rs-ZnO with 8.33 cation% Mg (fully relaxed, single Zn44Mg4O48 SQS) was studied in GGA-PBEsol (remark: the same calculation in HSE06 missed its lab check), where its calculated band gap (counting any defect levels) equals 1.09 eV.

O vacancy with added F near the amorphous HfO2/amorphous In2O3 interface (0.0 Å into the a-HfO2 from interface 1) was studied in HISS (remark: one site in one model; a lower structure may be missing; not checked against measurements), where its E_bind of F (isolated-atom reference, positive = stable against loss of the atom), EF at the amorphous In2O3 VBM equals 2.63 eV, its energy released on binding a free F atom, with the Fermi level at mid-gap of amorphous In2O3 equals 4.11 eV and its fluorine binding energy (positive when bound, relative to the free atom) for EF at the bottom of the conduction band of amorphous In2O3 equals 5.59 eV.